DFT results

According to LC-ωPBE, LaLu₄AgS₈ (space group R3m, rhombohedral) has a computed band gap of 7.80 eV. At the HSE level, α-NbPd₃ (+5.4% shear strain between [110] and [001]) shows an average DOS within approximately ±0.2 eV of the Fermi level of 0.336 states/eV per atom, an average electron speed at the Fermi level of 5.925 10⁵ m/s, a strain energy of 16.01 meV atom⁻¹ and a τ of 6.285 GPa. According to GFN1-xTB (tight binding), In7As5Sb2 (space group I-4m2) (remark: without LO-TO splitting) has a maximum zone-center phonon frequency (no LO-TO splitting) of 232 1/cm. According to r²SCAN, Ga₄Al₃NP₆ (space group R3m, rhombohedral) has a lattice constant a of 3.763 Å, a cell length c of 64.79 Å, a theoretical density of 3.510 g/cm³ and an average nearest-neighbor distance ⟨dNN⟩ of 2.268 Å.